Simulation summary

[PBEsol+DMFT] MgFe6Ge6 (P6/mmm), neutral Ge vacancy (site 2 of 3), 39-atom cell: largest long-lived d-shell local moment in the paramagnetic state = 1.470 μ_B, largest instantaneous d-electron local moment = 2.168 μ_B
[LDA] (110) InNiGe surface (F-43m), 6.3 Å film: work function = 4.64 eV